Relaxed structures from a DFT study of these cases:
- tetrakis(dimethylamido)hafnium adsorbed on bare β-Mo2N(001)
- the reaction Hf(NMe2)4 → C8H23HfN4* + H* (by C-H scission, on the surface's metal atoms; Hf(NMe2)4 = tetrakis(dimethylamido)hafnium) on bare β-Mo2N(001)
- the reaction Hf(NMe2)4 → Hf(NMe2)3* + NMe2* (Hf(NMe2)4 = tetrakis(dimethylamido)hafnium) on bare β-Mo2N(001)

They can include metastable forms and reference structures, such as a clean host or a free molecule. Learned potentials proposed many of the starting structures, and made any amorphous part.

A slab (64 Mo and 32 N atoms), relaxed in r2SCAN+rVV10 with the first 48 atoms held:
96
Lattice="12.0144 0 0 0 12.0144 0 0 0 27.5" pbc="T T F"
Mo 3.004 0 6
Mo 9.011 0 6
Mo 0 3.004 6
Mo 6.007 3.004 6
Mo 3.004 6.007 6
Mo 9.011 6.007 6
Mo 0 9.011 6
Mo 6.007 9.011 6
N 4.505 1.502 6.11
N 10.513 1.502 6.11
N 1.502 4.505 6.11
N 7.509 4.505 6.11
N 4.505 7.509 6.11
N 10.513 7.509 6.11
N 1.502 10.513 6.11
N 7.509 10.513 6.11
Mo 0 0 6.221
Mo 6.007 0 6.221
Mo 3.004 3.004 6.221
Mo 9.011 3.004 6.221
Mo 0 6.007 6.221
Mo 6.007 6.007 6.221
Mo 3.004 9.011 6.221
Mo 9.011 9.011 6.221
Mo 1.502 1.502 7.975
Mo 7.509 1.502 7.975
Mo 4.505 4.505 7.975
Mo 10.513 4.505 7.975
Mo 1.502 7.509 7.975
Mo 7.509 7.509 7.975
Mo 4.505 10.513 7.975
Mo 10.513 10.513 7.975
N 3.004 0 8.085
N 9.011 0 8.085
N 0 3.004 8.085
N 6.007 3.004 8.085
N 3.004 6.007 8.085
N 9.011 6.007 8.085
N 0 9.011 8.085
N 6.007 9.011 8.085
Mo 4.505 1.502 8.196
Mo 10.513 1.502 8.196
Mo 1.502 4.505 8.196
Mo 7.509 4.505 8.196
Mo 4.505 7.509 8.196
Mo 10.513 7.509 8.196
Mo 1.502 10.513 8.196
Mo 7.509 10.513 8.196
N 1.501 1.502 10.077
N 7.509 1.502 10.077
N 4.505 4.506 10.077
N 10.513 4.506 10.077
N 1.502 7.509 10.077
N 7.509 7.509 10.077
N 4.505 10.513 10.077
N 10.512 10.513 10.077
Mo 0 0 10.18
Mo 6.008 -0.001 10.18
Mo 3.003 3.004 10.18
Mo 9.012 3.003 10.18
Mo 0.001 6.007 10.18
Mo 6.007 6.007 10.18
Mo 3.004 9.01 10.18
Mo 9.011 9.011 10.18
Mo 3.004 0 10.306
Mo 9.011 0 10.306
Mo 0 3.004 10.306
Mo 6.007 3.003 10.306
Mo 3.003 6.007 10.306
Mo 9.011 6.007 10.306
Mo 0 9.011 10.306
Mo 6.007 9.011 10.306
Mo 4.505 1.503 11.964
Mo 10.512 1.502 11.964
Mo 1.502 4.505 11.965
Mo 7.509 4.505 11.963
Mo 4.505 7.509 11.964
Mo 10.513 7.509 11.964
Mo 1.502 10.513 11.963
Mo 7.509 10.513 11.964
Mo 1.501 1.501 12.067
Mo 7.508 1.502 12.067
Mo 4.507 4.507 12.067
Mo 10.511 4.505 12.067
Mo 1.501 7.51 12.067
Mo 7.509 7.509 12.067
Mo 4.505 10.514 12.067
Mo 10.513 10.512 12.067
N -0.001 0 12.361
N 6.007 0.001 12.361
N 3.003 3.004 12.36
N 9.01 3.004 12.361
N -0.001 6.007 12.359
N 6.007 6.008 12.361
N 3.003 9.011 12.361
N 9.01 9.011 12.361

A slab (8 C, 24 H, 1 Hf, 64 Mo and 36 N atoms), relaxed in r2SCAN+rVV10 with the first 48 atoms held:
133
Lattice="12.0144 0 0 0 12.0144 0 0 0 27.5" pbc="T T F"
Mo 3.004 0 6
Mo 9.011 0 6
Mo 0 3.004 6
Mo 6.007 3.004 6
Mo 3.004 6.007 6
Mo 9.011 6.007 6
Mo 0 9.011 6
Mo 6.007 9.011 6
N 4.505 1.502 6.11
N 10.513 1.502 6.11
N 1.502 4.505 6.11
N 7.509 4.505 6.11
N 4.505 7.509 6.11
N 10.513 7.509 6.11
N 1.502 10.513 6.11
N 7.509 10.513 6.11
Mo 0 0 6.221
Mo 6.007 0 6.221
Mo 3.004 3.004 6.221
Mo 9.011 3.004 6.221
Mo 0 6.007 6.221
Mo 6.007 6.007 6.221
Mo 3.004 9.011 6.221
Mo 9.011 9.011 6.221
Mo 1.502 1.502 7.975
Mo 7.509 1.502 7.975
Mo 4.505 4.505 7.975
Mo 10.513 4.505 7.975
Mo 1.502 7.509 7.975
Mo 7.509 7.509 7.975
Mo 4.505 10.513 7.975
Mo 10.513 10.513 7.975
N 3.004 0 8.085
N 9.011 0 8.085
N 0 3.004 8.085
N 6.007 3.004 8.085
N 3.004 6.007 8.085
N 9.011 6.007 8.085
N 0 9.011 8.085
N 6.007 9.011 8.085
Mo 4.505 1.502 8.196
Mo 10.513 1.502 8.196
Mo 1.502 4.505 8.196
Mo 7.509 4.505 8.196
Mo 4.505 7.509 8.196
Mo 10.513 7.509 8.196
Mo 1.502 10.513 8.196
Mo 7.509 10.513 8.196
Mo 12.002 0.01 10.025
N 1.503 1.494 10.048
N 1.508 7.521 10.045
N 4.493 10.509 10.048
N 7.5 1.493 10.082
N 4.499 4.497 10.081
N 10.523 4.516 10.083
N 7.519 7.515 10.08
Mo 2.991 9.022 10.143
N 10.521 10.511 10.051
Mo 2.992 2.979 10.197
Mo 9.005 3.01 10.174
Mo 0.029 6.042 10.199
Mo 6.024 5.99 10.176
Mo 9.037 9.019 10.193
Mo 5.974 11.984 10.197
Mo 3.043 0.008 10.325
Mo 0.015 3.013 10.294
Mo 6.007 2.992 10.301
Mo 3.002 6.016 10.322
Mo 9.02 6.007 10.3
Mo 6.001 9.011 10.318
Mo 12.011 8.976 10.322
Mo 9.005 12.007 10.289
Mo 10.506 1.512 11.925
Mo 4.534 7.475 11.921
Mo 4.533 1.522 11.965
Mo 1.506 4.499 11.958
Mo 7.519 4.499 11.956
Mo 10.49 7.491 11.964
Mo 7.525 10.518 11.951
Mo 10.453 10.459 12.048
N 11.955 0.05 12.103
Mo 7.556 1.508 12.064
Mo 1.552 1.553 12.055
Mo 4.547 4.508 12.06
Mo 10.5 4.459 12.064
Mo 7.5 7.472 12.059
Mo 1.435 10.594 12.054
Mo 1.441 7.445 12.157
Mo 4.584 10.547 12.157
N 3.08 8.931 12.27
N 6.058 0.04 12.358
N 3.039 3.037 12.382
N 9.002 3.01 12.379
N 6.037 5.978 12.395
N 11.969 5.955 12.357
N 8.972 8.976 12.384
H 0.883 1.063 14.171
H 11.364 9.851 14.298
N 1.143 10.964 14.303
H 2.59 0.486 14.373
H 3.542 6.231 14.416
N 1.736 7.354 14.382
H 5.273 8.12 14.418
Hf 2.584 9.406 14.45
N 4.653 10.162 14.368
H 11.146 11.621 14.444
H 2.071 5.255 14.458
H 6.591 9.281 14.482
C 1.554 0.307 14.659
C 11.772 10.769 14.745
H 4.429 0.21 14.822
C 2.525 6.198 14.818
H 11.792 8.056 14.805
C 5.56 9.102 14.827
H 11.994 6.316 14.948
C 0.469 7.28 15.132
H 6.048 11.592 15.064
C 4.983 11.351 15.168
H 1.443 0.52 15.729
H 11.688 10.668 15.834
H 2.566 6.132 15.913
H 5.567 9.036 15.922
H 0.643 7.394 16.209
H 4.757 11.183 16.229
H 3.812 7.769 16.541
N 2.526 9.453 16.535
H 1.305 11.087 17.056
C 3.287 8.434 17.232
C 1.898 10.302 17.52
H 2.644 7.8 17.865
H 4.05 8.873 17.896
H 1.229 9.73 18.184
H 2.64 10.791 18.172

A slab (8 C, 24 H, 1 Hf, 64 Mo and 36 N atoms), relaxed in r2SCAN+rVV10 with the first 48 atoms held:
133
Lattice="12.0144 0 0 0 12.0144 0 0 0 27.5" pbc="T T F"
Mo 3.004 0 6
Mo 9.011 0 6
Mo 0 3.004 6
Mo 6.007 3.004 6
Mo 3.004 6.007 6
Mo 9.011 6.007 6
Mo 0 9.011 6
Mo 6.007 9.011 6
N 4.505 1.502 6.11
N 10.513 1.502 6.11
N 1.502 4.505 6.11
N 7.509 4.505 6.11
N 4.505 7.509 6.11
N 10.513 7.509 6.11
N 1.502 10.513 6.11
N 7.509 10.513 6.11
Mo 0 0 6.221
Mo 6.007 0 6.221
Mo 3.004 3.004 6.221
Mo 9.011 3.004 6.221
Mo 0 6.007 6.221
Mo 6.007 6.007 6.221
Mo 3.004 9.011 6.221
Mo 9.011 9.011 6.221
Mo 1.502 1.502 7.975
Mo 7.509 1.502 7.975
Mo 4.505 4.505 7.975
Mo 10.513 4.505 7.975
Mo 1.502 7.509 7.975
Mo 7.509 7.509 7.975
Mo 4.505 10.513 7.975
Mo 10.513 10.513 7.975
N 3.004 0 8.085
N 9.011 0 8.085
N 0 3.004 8.085
N 6.007 3.004 8.085
N 3.004 6.007 8.085
N 9.011 6.007 8.085
N 0 9.011 8.085
N 6.007 9.011 8.085
Mo 4.505 1.502 8.196
Mo 10.513 1.502 8.196
Mo 1.502 4.505 8.196
Mo 7.509 4.505 8.196
Mo 4.505 7.509 8.196
Mo 10.513 7.509 8.196
Mo 1.502 10.513 8.196
Mo 7.509 10.513 8.196
N 7.496 1.499 10.047
Mo 2.992 3.012 10.03
N 4.506 4.498 10.048
N 4.513 10.525 10.044
Mo 5.995 0.012 10.145
N 1.511 1.499 10.051
N 10.504 4.497 10.082
N 1.513 7.52 10.082
N 7.503 7.5 10.081
N 10.522 10.518 10.079
Mo 0.026 0.007 10.192
Mo 8.978 2.973 10.196
Mo 5.996 5.982 10.196
Mo 12.009 6.013 10.173
Mo 3.033 9.045 10.198
Mo 9.027 8.993 10.176
Mo 9.005 0.001 10.317
Mo 6.047 3.011 10.325
Mo 12.011 2.998 10.289
Mo 3.017 6.015 10.294
Mo 9.012 5.996 10.302
Mo 0.009 9.01 10.301
Mo 6.005 9.019 10.323
Mo 3.001 11.979 10.321
Mo 1.496 4.515 11.925
Mo 7.539 10.479 11.92
Mo 1.443 1.45 12.047
Mo 10.529 1.507 11.951
Mo 7.538 4.525 11.964
Mo 4.509 7.502 11.957
Mo 10.523 7.504 11.957
Mo 1.48 10.495 11.963
Mo 4.44 1.583 12.056
N 2.944 3.054 12.11
Mo 10.56 4.511 12.064
Mo 4.557 4.554 12.055
Mo 1.488 7.463 12.064
Mo 7.551 7.511 12.06
Mo 10.504 10.476 12.058
Mo 7.588 1.532 12.156
Mo 4.444 10.448 12.157
N 6.082 11.934 12.272
N 9.061 3.042 12.357
N 6.042 6.04 12.382
N 12.006 6.013 12.378
N 2.957 8.958 12.356
N 9.041 8.982 12.394
N 11.978 11.981 12.383
H 3.919 4.074 14.169
H 2.342 0.877 14.303
N 4.156 1.958 14.308
Hf 5.586 0.389 14.45
N 7.653 1.143 14.365
H 5.621 3.478 14.369
H 5.02 8.246 14.447
H 6.513 9.191 14.411
N 4.732 10.352 14.382
H 8.206 11.096 14.42
H 9.561 0.198 14.477
H 2.157 2.646 14.473
C 4.584 3.312 14.657
C 8.525 0.055 14.826
C 2.771 1.781 14.759
H 7.475 3.207 14.825
C 5.496 9.177 14.812
H 2.792 11.099 14.811
H 2.947 9.352 14.931
H 9.077 2.537 15.073
C 3.461 10.3 15.128
C 8.006 2.32 15.171
H 4.477 3.531 15.727
H 2.696 1.665 15.847
H 5.533 9.102 15.906
H 8.531 12.005 15.921
H 7.771 2.153 16.23
H 3.636 10.396 16.207
N 5.534 0.423 16.537
H 6.775 10.72 16.553
H 4.36 2.093 17.051
C 6.263 11.399 17.24
C 4.93 1.294 17.518
H 5.599 10.784 17.87
H 7.033 11.818 17.908
H 4.244 0.742 18.183
H 5.685 1.763 18.169

A slab (8 C, 24 H, 1 Hf, 64 Mo and 36 N atoms), relaxed in r2SCAN+rVV10 with the first 48 atoms held:
133
Lattice="12.0144 0 0 0 12.0144 0 0 0 27.5" pbc="T T F"
Mo 3.004 0 6
Mo 9.011 0 6
Mo 0 3.004 6
Mo 6.007 3.004 6
Mo 3.004 6.007 6
Mo 9.011 6.007 6
Mo 0 9.011 6
Mo 6.007 9.011 6
N 4.505 1.502 6.11
N 10.513 1.502 6.11
N 1.502 4.505 6.11
N 7.509 4.505 6.11
N 4.505 7.509 6.11
N 10.513 7.509 6.11
N 1.502 10.513 6.11
N 7.509 10.513 6.11
Mo 0 0 6.221
Mo 6.007 0 6.221
Mo 3.004 3.004 6.221
Mo 9.011 3.004 6.221
Mo 0 6.007 6.221
Mo 6.007 6.007 6.221
Mo 3.004 9.011 6.221
Mo 9.011 9.011 6.221
Mo 1.502 1.502 7.975
Mo 7.509 1.502 7.975
Mo 4.505 4.505 7.975
Mo 10.513 4.505 7.975
Mo 1.502 7.509 7.975
Mo 7.509 7.509 7.975
Mo 4.505 10.513 7.975
Mo 10.513 10.513 7.975
N 3.004 0 8.085
N 9.011 0 8.085
N 0 3.004 8.085
N 6.007 3.004 8.085
N 3.004 6.007 8.085
N 9.011 6.007 8.085
N 0 9.011 8.085
N 6.007 9.011 8.085
Mo 4.505 1.502 8.196
Mo 10.513 1.502 8.196
Mo 1.502 4.505 8.196
Mo 7.509 4.505 8.196
Mo 4.505 7.509 8.196
Mo 10.513 7.509 8.196
Mo 1.502 10.513 8.196
Mo 7.509 10.513 8.196
N 1.508 1.504 10.043
N 4.508 10.519 10.043
N 7.5 1.497 10.054
Mo 2.987 2.978 10.119
N 4.5 4.496 10.054
N 10.509 4.496 10.085
N 1.508 7.516 10.078
N 7.5 7.505 10.085
N 10.519 10.519 10.078
Mo 5.981 11.998 10.119
Mo 0.036 0.026 10.173
Mo 8.994 2.994 10.192
Mo 5.998 5.99 10.192
Mo 12.009 6.011 10.179
Mo 3.03 9.047 10.173
Mo 9.015 9.005 10.178
Mo 9.007 0.003 10.297
Mo 0.006 2.99 10.323
Mo 6.05 3.046 10.276
Mo 3.006 6.003 10.297
Mo 9.017 6.013 10.305
Mo 5.994 9.016 10.322
Mo 11.991 8.987 10.292
Mo 2.972 11.982 10.311
Mo 1.52 4.518 11.945
Mo 7.545 4.541 11.945
Mo 7.521 10.53 11.944
Mo 10.506 1.499 11.96
Mo 4.567 1.563 12.017
Mo 4.502 7.502 11.96
Mo 10.518 7.514 11.957
Mo 1.486 10.496 11.986
Mo 7.564 1.57 12.058
Mo 10.553 4.507 12.067
Mo 4.574 4.561 12.058
Mo 1.464 7.454 12.059
Mo 7.511 7.549 12.066
Mo 10.457 10.475 12.059
Mo 1.494 1.368 12.16
N 2.979 3.05 12.202
Mo 4.372 10.505 12.16
N 6.054 11.99 12.202
N 2.954 8.945 12.29
N 11.949 11.965 12.291
N 9.05 3.044 12.377
N 6.048 6.047 12.377
N 11.997 6.003 12.387
N 9.007 8.993 12.387
H 7.044 2.459 14.133
H 5.468 4.04 14.134
N 4.986 1.983 14.254
H 6.689 0.708 14.369
N 1.467 1.327 14.41
H 3.715 3.69 14.364
N 4.332 10.478 14.41
Hf 3.482 0.478 14.517
H 1.907 3.407 14.516
H 6.413 10.913 14.513
C 6.376 1.716 14.631
C 4.721 3.374 14.629
H 11.457 0.747 14.71
H 3.748 8.455 14.71
H 2.421 9.609 14.754
H 0.594 11.432 14.753
H 0.253 2.979 14.923
H 5.981 9.261 14.923
C 0.455 0.467 15.036
C 1.298 2.656 15.021
C 3.471 9.468 15.036
C 5.661 10.307 15.02
H 6.551 1.85 15.705
H 4.852 3.549 15.704
H 0.496 0.56 16.126
H 1.568 2.64 16.086
H 3.565 9.508 16.126
H 5.646 10.579 16.085
N 3.604 0.6 16.588
H 2.105 11.117 16.71
H 5.063 2.059 17.006
C 2.73 11.742 17.352
C 4.385 1.382 17.518
H 2.052 0.302 18.003
H 3.304 11.064 18.004
H 4.992 0.74 18.177
H 3.742 1.989 18.176

A slab (8 C, 24 H, 1 Hf, 64 Mo and 36 N atoms), relaxed in r2SCAN+rVV10 with the first 48 atoms held:
133
Lattice="12.0144 0 0 0 12.0144 0 0 0 27.5" pbc="T T F"
Mo 3.004 0 6
Mo 9.011 0 6
Mo 0 3.004 6
Mo 6.007 3.004 6
Mo 3.004 6.007 6
Mo 9.011 6.007 6
Mo 0 9.011 6
Mo 6.007 9.011 6
N 4.505 1.502 6.11
N 10.513 1.502 6.11
N 1.502 4.505 6.11
N 7.509 4.505 6.11
N 4.505 7.509 6.11
N 10.513 7.509 6.11
N 1.502 10.513 6.11
N 7.509 10.513 6.11
Mo 0 0 6.221
Mo 6.007 0 6.221
Mo 3.004 3.004 6.221
Mo 9.011 3.004 6.221
Mo 0 6.007 6.221
Mo 6.007 6.007 6.221
Mo 3.004 9.011 6.221
Mo 9.011 9.011 6.221
Mo 1.502 1.502 7.975
Mo 7.509 1.502 7.975
Mo 4.505 4.505 7.975
Mo 10.513 4.505 7.975
Mo 1.502 7.509 7.975
Mo 7.509 7.509 7.975
Mo 4.505 10.513 7.975
Mo 10.513 10.513 7.975
N 3.004 0 8.085
N 9.011 0 8.085
N 0 3.004 8.085
N 6.007 3.004 8.085
N 3.004 6.007 8.085
N 9.011 6.007 8.085
N 0 9.011 8.085
N 6.007 9.011 8.085
Mo 4.505 1.502 8.196
Mo 10.513 1.502 8.196
Mo 1.502 4.505 8.196
Mo 7.509 4.505 8.196
Mo 4.505 7.509 8.196
Mo 10.513 7.509 8.196
Mo 1.502 10.513 8.196
Mo 7.509 10.513 8.196
N 7.491 1.486 10.04
N 1.508 1.495 10.071
Mo 8.994 2.992 10.106
N 4.514 4.496 10.074
N 10.505 4.5 10.068
N 1.512 7.518 10.09
N 7.502 7.513 10.064
N 4.534 10.541 10.064
N 10.504 10.518 10.071
Mo 3.016 2.997 10.184
Mo -0.001 6.006 10.175
Mo 6.009 6.007 10.184
Mo 3.016 9.025 10.17
Mo 9.007 9.019 10.173
Mo 12.012 12.012 10.178
Mo 3.01 0.004 10.31
Mo 6.024 0.028 10.254
Mo 8.995 0.014 10.325
Mo 0.015 3.016 10.289
Mo 6.019 2.993 10.33
Mo 3 6 10.303
Mo 9.015 6.024 10.294
Mo 6.001 9.014 10.312
Mo 12.005 9.008 10.3
Mo 10.55 1.508 11.933
Mo 7.514 4.533 11.947
Mo 4.487 7.473 11.943
Mo 1.467 10.5 11.934
Mo 1.498 4.502 11.968
Mo 10.511 7.509 11.964
Mo 4.393 10.413 12.046
Mo 1.471 1.52 12.054
Mo 4.455 1.462 12.096
Mo 7.605 1.611 12.147
Mo 4.497 4.513 12.057
Mo 10.577 4.571 12.052
Mo 1.479 7.5 12.076
Mo 7.503 7.498 12.055
Mo 7.51 10.472 12.084
Mo 10.517 10.535 12.055
N 9.098 3.072 12.205
N 2.974 3.029 12.34
N 9.044 8.982 12.319
N 5.955 11.946 12.348
N 0.021 6.027 12.38
N 5.999 6.01 12.373
N 2.944 8.956 12.381
N 0.007 12.013 12.379
H 7.926 4.077 14.226
N 4.344 1.069 14.326
N 7.335 10.342 14.337
N 7.784 1.961 14.405
H 6.266 3.437 14.436
H 7.169 8.222 14.42
H 5.622 9.087 14.448
H 4.004 10.968 14.409
H 2.535 11.945 14.389
Hf 6.409 0.345 14.489
H 9.65 0.964 14.504
H 9.743 2.72 14.65
H 9.283 11.132 14.62
C 7.303 3.304 14.737
H 4.373 3.13 14.815
C 6.655 9.132 14.799
C 3.567 11.924 14.772
C 9.153 1.839 14.928
H 9.153 9.394 14.873
H 2.816 2.353 15.036
C 8.639 10.35 15.026
C 3.898 2.205 15.142
H 7.403 3.531 15.806
H 6.68 9.053 15.893
H 3.543 11.864 15.867
H 9.164 1.752 16.021
H 8.512 10.519 16.104
H 4.131 2.036 16.202
N 6.339 0.25 16.58
H 5.237 10.457 16.608
H 7.324 2.044 17.086
C 5.691 11.178 17.289
C 6.828 1.198 17.558
H 6.399 10.626 17.929
H 4.891 11.546 17.952
H 7.551 0.733 18.249
H 6.013 1.599 18.182

A slab (8 C, 24 H, 1 Hf, 64 Mo and 36 N atoms), relaxed in r2SCAN+rVV10 with the first 48 atoms held:
133
Lattice="12.0144 0 0 0 12.0144 0 0 0 27.5" pbc="T T F"
Mo 3.004 0 6
Mo 9.011 0 6
Mo 0 3.004 6
Mo 6.007 3.004 6
Mo 3.004 6.007 6
Mo 9.011 6.007 6
Mo 0 9.011 6
Mo 6.007 9.011 6
N 4.505 1.502 6.11
N 10.513 1.502 6.11
N 1.502 4.505 6.11
N 7.509 4.505 6.11
N 4.505 7.509 6.11
N 10.513 7.509 6.11
N 1.502 10.513 6.11
N 7.509 10.513 6.11
Mo 0 0 6.221
Mo 6.007 0 6.221
Mo 3.004 3.004 6.221
Mo 9.011 3.004 6.221
Mo 0 6.007 6.221
Mo 6.007 6.007 6.221
Mo 3.004 9.011 6.221
Mo 9.011 9.011 6.221
Mo 1.502 1.502 7.975
Mo 7.509 1.502 7.975
Mo 4.505 4.505 7.975
Mo 10.513 4.505 7.975
Mo 1.502 7.509 7.975
Mo 7.509 7.509 7.975
Mo 4.505 10.513 7.975
Mo 10.513 10.513 7.975
N 3.004 0 8.085
N 9.011 0 8.085
N 0 3.004 8.085
N 6.007 3.004 8.085
N 3.004 6.007 8.085
N 9.011 6.007 8.085
N 0 9.011 8.085
N 6.007 9.011 8.085
Mo 4.505 1.502 8.196
Mo 10.513 1.502 8.196
Mo 1.502 4.505 8.196
Mo 7.509 4.505 8.196
Mo 4.505 7.509 8.196
Mo 10.513 7.509 8.196
Mo 1.502 10.513 8.196
Mo 7.509 10.513 8.196
N 4.499 4.512 10.031
N 1.512 1.516 10.072
N 7.514 1.496 10.066
N 10.521 4.502 10.07
N 1.509 7.502 10.067
N 7.494 7.499 10.073
N 4.509 10.504 10.07
N 10.51 10.515 10.083
Mo 0.001 0.018 10.179
Mo 3.012 3.041 10.172
Mo 9.021 3.009 10.181
Mo 0.012 6.012 10.159
Mo 5.968 5.998 10.178
Mo 2.999 8.998 10.159
Mo 8.993 9.011 10.178
Mo 6.002 12.004 10.181
Mo 0.008 3.007 10.311
Mo 6.03 2.982 10.297
Mo 3.015 5.996 10.309
Mo 9.017 6.011 10.294
Mo 6.004 9.003 10.311
Mo 12.005 9.02 10.289
Mo 3.001 12.009 10.293
Mo 9.014 12.011 10.3
Mo 4.507 1.487 11.962
Mo 7.52 1.491 12.046
Mo 10.515 1.501 11.958
Mo 7.525 4.503 11.963
Mo 10.504 7.525 11.957
Mo 1.487 10.521 11.958
Mo 7.51 10.51 11.959
Mo 1.466 1.42 12.058
Mo 4.573 4.443 12.124
Mo 10.486 4.495 12.055
Mo 1.508 4.555 12.098
Mo 1.512 7.498 12.054
Mo 4.454 7.504 12.099
Mo 7.59 7.543 12.058
Mo 4.516 10.541 12.055
Mo 10.524 10.5 12.069
N 2.977 2.942 12.265
N 6.072 6.034 12.272
N 11.96 6.041 12.268
N 2.971 9.065 12.268
N 9.019 2.982 12.365
N 9.026 9.045 12.388
N 6.029 12.007 12.365
N 11.979 11.998 12.388
H 5.471 1.972 14.226
H 7.045 3.587 14.212
N 4.98 4.024 14.315
H 3.726 2.306 14.405
N 1.456 4.661 14.379
N 4.349 7.552 14.381
H 1.935 2.592 14.545
H 6.664 5.315 14.456
Hf 3.461 5.547 14.517
H 6.427 7.113 14.544
C 4.719 2.635 14.702
C 6.361 4.305 14.715
H 11.431 5.206 14.677
H 0.541 6.558 14.706
H 2.436 8.434 14.71
H 3.767 9.582 14.679
H 0.261 2.998 14.908
H 5.988 8.774 14.922
C 1.299 3.342 15.016
C 0.427 5.507 14.995
C 5.664 7.729 15.02
C 3.485 8.567 14.998
H 4.814 2.48 15.784
H 6.517 4.169 15.792
H 1.548 3.388 16.086
H 0.469 5.424 16.086
H 5.622 7.468 16.088
H 3.571 8.526 16.088
N 3.581 5.422 16.584
H 2.076 6.92 16.623
H 5.021 3.972 17.08
C 2.684 6.313 17.301
C 4.333 4.663 17.557
H 1.987 5.757 17.947
H 3.237 7.012 17.949
H 3.67 4.075 18.212
H 4.923 5.321 18.215

A slab (8 C, 24 H, 1 Hf, 64 Mo and 36 N atoms), relaxed in r2SCAN+rVV10 with the first 48 atoms held:
133
Lattice="12.0144 0 0 0 12.0144 0 0 0 27.5" pbc="T T F"
Mo 3.004 0 6
Mo 9.011 0 6
Mo 0 3.004 6
Mo 6.007 3.004 6
Mo 3.004 6.007 6
Mo 9.011 6.007 6
Mo 0 9.011 6
Mo 6.007 9.011 6
N 4.505 1.502 6.11
N 10.513 1.502 6.11
N 1.502 4.505 6.11
N 7.509 4.505 6.11
N 4.505 7.509 6.11
N 10.513 7.509 6.11
N 1.502 10.513 6.11
N 7.509 10.513 6.11
Mo 0 0 6.221
Mo 6.007 0 6.221
Mo 3.004 3.004 6.221
Mo 9.011 3.004 6.221
Mo 0 6.007 6.221
Mo 6.007 6.007 6.221
Mo 3.004 9.011 6.221
Mo 9.011 9.011 6.221
Mo 1.502 1.502 7.975
Mo 7.509 1.502 7.975
Mo 4.505 4.505 7.975
Mo 10.513 4.505 7.975
Mo 1.502 7.509 7.975
Mo 7.509 7.509 7.975
Mo 4.505 10.513 7.975
Mo 10.513 10.513 7.975
N 3.004 0 8.085
N 9.011 0 8.085
N 0 3.004 8.085
N 6.007 3.004 8.085
N 3.004 6.007 8.085
N 9.011 6.007 8.085
N 0 9.011 8.085
N 6.007 9.011 8.085
Mo 4.505 1.502 8.196
Mo 10.513 1.502 8.196
Mo 1.502 4.505 8.196
Mo 7.509 4.505 8.196
Mo 4.505 7.509 8.196
Mo 10.513 7.509 8.196
Mo 1.502 10.513 8.196
Mo 7.509 10.513 8.196
N 7.492 1.485 10.04
N 1.506 1.496 10.066
Mo 9 2.988 10.102
N 4.512 4.498 10.072
N 10.508 4.499 10.066
N 1.512 7.519 10.091
N 7.502 7.516 10.07
N 4.534 10.542 10.065
N 10.503 10.522 10.074
Mo 12.013 0.002 10.184
Mo 3.012 3 10.174
Mo 0 6.006 10.175
Mo 6.006 6.005 10.179
Mo 3.018 9.023 10.171
Mo 9.003 9.024 10.183
Mo 6.035 0.019 10.256
Mo 8.999 0.011 10.329
Mo 0.016 3.007 10.294
Mo 6.02 2.988 10.326
Mo 3 5.998 10.301
Mo 9.021 6.021 10.288
Mo 6.011 9.017 10.31
Mo 12.007 9.006 10.304
Mo 3.009 12.011 10.312
Mo 10.539 1.507 11.945
Mo 7.516 4.542 11.933
Mo 4.494 7.474 11.935
Mo 1.468 10.497 11.942
Mo 1.503 4.506 11.964
Mo 10.508 7.507 11.967
Mo 4.406 10.4 12.046
Mo 1.487 1.497 12.056
Mo 4.463 1.501 12.086
Mo 7.615 1.595 12.146
Mo 4.524 4.509 12.056
Mo 10.576 4.57 12.051
Mo 1.49 7.487 12.077
Mo 7.526 7.476 12.054
Mo 7.472 10.463 12.096
Mo 10.52 10.506 12.058
N 9.078 3.088 12.2
N 2.973 3.035 12.32
N 9.036 8.98 12.338
N 5.94 11.961 12.349
N 0.017 6.029 12.38
N 6.005 6.013 12.379
N 2.948 8.95 12.382
N 0.001 12.005 12.374
H 10.072 1.942 14.233
N 4.338 1.32 14.338
N 7.09 10.351 14.328
H 2.221 1.129 14.436
N 7.957 1.792 14.402
H 5.988 8.521 14.399
H 4.983 9.968 14.415
H 9.44 0.282 14.456
Hf 6.355 0.4 14.492
H 6.951 3.654 14.469
H 3.102 11.607 14.451
H 5.108 3.275 14.619
H 8.706 3.757 14.631
C 9.301 1.321 14.746
C 3.139 0.625 14.807
C 5.947 9.553 14.779
H 9.155 10.4 14.797
H 3.373 3.126 14.884
C 7.825 3.167 14.908
C 4.336 2.622 15.029
H 8.394 8.838 15.032
C 8.237 9.92 15.136
H 9.52 1.43 15.816
H 3.07 0.643 15.902
H 5.891 9.531 15.875
H 7.727 3.192 16
H 4.513 2.496 16.106
H 8.077 10.156 16.196
N 6.268 0.338 16.583
H 4.487 11.206 16.609
H 8.024 1.386 17.094
C 5.196 11.678 17.291
C 7.192 0.865 17.563
H 4.625 0.359 17.929
H 5.582 10.888 17.955
H 7.616 0.069 18.196
H 6.697 1.577 18.245
